DFT results

trigonal Ta₃TiC₂ (P3m1, No. 156) was studied in r2SCAN, where its heat of formation equals -0.7 eV atom⁻¹.